Computed values

According to r2SCAN+rVV10, α-titanous chloride (constrained to the CrCl3 lattice) has a mean distance to the closest neighbouring atom of 2.408 Å and an average distance from the Ti site to its 6 nearest neighbors of 2.408 Å. According to r2SCAN+D3(BJ), W4S4Te3Se [Cm, #8] (-2.4% strain along [010], no Poisson relaxation) has a mean distance to the closest neighbouring atom of 2.510 Å, a shortest bond length from W to its first coordination sphere of 2.421 Å and a maximum distance from W to its first-shell neighbors of 2.699 Å. At the DFT-r2SCAN level, CrMn2Ir3 [Amm2, #38] (constrained to the CrIr3Ru2 lattice) shows a mean distance to the closest neighbouring atom of 2.603 Å and an average distance from the Mn site to its 12 nearest neighbors of 2.692 Å. At the DFT-r2SCAN level, CaMn2O3 [Cmmm, #65] (constrained to the CaCu2O3 lattice) shows a mean distance to the closest neighbouring atom of 1.991 Å and an average distance from the Mn site to its 4 nearest neighbors of 1.923 Å. According to DFT-r2SCAN, RhNiAgIn3 [Amm2, #38] (+2% biaxial strain parallel to (001), zero out-of-plane strain) has a mean distance to the closest neighbouring atom of 2.771 Å, a shortest bond length from Ni to its first coordination sphere of 2.688 Å and a maximum distance from Ni to its first-shell neighbors of 2.870 Å. According to DFT-r2SCAN, silicon ditelluride [Pa-3, #205] (+1.6% strain along [111], no Poisson relaxation) has a mean distance to the closest neighbouring atom of 2.797 Å, a shortest bond length from Te to its first coordination sphere of 2.789 Å and a maximum distance from Te to its first-shell neighbors of 3.404 Å. According to DFT-r2SCAN, IrNiCu3Al5 [Cm] (+4.5% shear strain between [100] and [010]) has a mean distance to the closest neighbouring atom of 2.440 Å, a shortest bond length from Al to its first coordination sphere of 2.426 Å and a maximum distance from Al to its first-shell neighbors of 2.961 Å. According to DFT-r2SCAN, LiTiZr2O6 [I4/m] (on the lattice of LiTiPb2O6) has a mean distance to the closest neighbouring atom of 1.983 Å and an average distance from the Zr site to its 4 nearest neighbors of 2.218 Å. At the DFT-r2SCAN level, Y3PbC [Pm-3m, #221] (+1.6% biaxial strain parallel to (110), zero out-of-plane strain) shows a mean distance to the closest neighbouring atom of 2.677 Å, a shortest bond length from Y to its first coordination sphere of 2.474 Å and a maximum distance from Y to its first-shell neighbors of 2.493 Å. According to DFT-r2SCAN, Ag7In [Fmmm] (on the lattice of Ag7Al) has a mean distance to the closest neighbouring atom of 2.860 Å and an average distance from the In site to its 12 nearest neighbors of 2.892 Å. According to DFT-PBEsol, zinc aluminate [I41/amd, #141] (constrained to the ZnV2O4 lattice) has a mean distance to the closest neighbouring atom of 1.965 Å and an average distance from the Al site to its 6 nearest neighbors of 1.962 Å. According to DFT-HSE06, CaSn4Se5 [R-3m, #166] (+3.6% shear deformation between [0001] and [11-20]) has a mean distance to the closest neighbouring atom of 2.957 Å, a shortest bond length from Ca to its first coordination sphere of 2.933 Å and a maximum distance from Ca to its first-shell neighbors of 3.039 Å. According to DFT-r2SCAN, Sn2SiGe2 [R3m, #160] (+2.4% biaxial strain parallel to (0001), zero out-of-plane strain) has a mean distance to the closest neighbouring atom of 2.570 Å, a shortest bond length from Si to its first coordination sphere of 2.417 Å and a maximum distance from Si to its first-shell neighbors of 2.643 Å. According to DFT-HSE06, an ultrathin sheet of Sn2SeTe (+1% in-plane biaxial strain) has a mean distance to the closest neighbouring atom of 2.780 Å, a thickness t measured between outermost atomic centres of 2.855 Å, a shortest bond length from Te to its first coordination sphere of 2.899 Å and a maximum distance from Te to its first-shell neighbors of 3.409 Å. According to DFT-r2SCAN, ScAgTiSe4 [Imma, #74] (constrained to the ScAgZrSe4 lattice) has a mean distance to the closest neighbouring atom of 2.635 Å and an average distance from the Ti site to its 6 nearest neighbors of 2.630 Å. At the DFT-HSE06 level, RbCrS2O8 [P-3, #147] (+2.4% shear deformation between [0001] and [1-100]) shows a mean distance to the closest neighbouring atom of 1.628 Å, a shortest bond length from S to its first coordination sphere of 1.439 Å and a maximum distance from S to its first-shell neighbors of 1.473 Å.